Calculated properties

r2SCAN+rVV10 predicts that P5 Sc1 [P21/m] has a shear modulus G of 54 GPa and a Young's modulus of 132 GPa. r²SCAN predicts that Y2AuS [Cmcm] has a shear modulus G of 39 GPa and a Young's modulus of 102 GPa. r²SCAN gives Ba1 Ca2 P2 [P-3m1] a shear modulus G of 24 GPa and a Young's modulus of 61 GPa. r2SCAN+U gives Ba1 Co1 O5 Sm2 [Immm] a shear modulus G of 64 GPa and a Young's modulus of 165 GPa. r2SCAN+rVV10 predicts that wurtzite CdTe has a shear modulus G of 13 GPa and a Young's modulus of 36 GPa. Experiment gives CdTe (F-43m) a shear modulus of 14.2 GPa and a Young's modulus of 36.5 GPa (polycrystal, 298 K, hot-pressed Irtran). r2SCAN+rVV10 predicts that Ba1 Te3 [P-421m] has a shear modulus G of 20 GPa and a Young's modulus of 49 GPa. r²SCAN gives CsCu3O2 [P-3m1] a shear modulus G of 10 GPa and a Young's modulus of 26 GPa. r2SCAN+U gives olivine FePO4 a shear modulus G of 53 GPa and a Young's modulus of 123 GPa. r2SCAN+rVV10 gives As1 Cd1 Ge1 P1 Sn1 [P1] a shear modulus G of 31 GPa and a Young's modulus of 81 GPa. r²SCAN predicts that Li2 S3 Zr1 [C2/m] has a shear modulus G of 33.6 GPa and a Young's modulus of 83 GPa. r²SCAN predicts that Al2 C1 S1 [I-42d] has a shear modulus G of 75 GPa and a Young's modulus of 186 GPa. r²SCAN predicts that Si1 Y3 [Pnma] has a shear modulus G of 37 GPa and a Young's modulus of 91 GPa.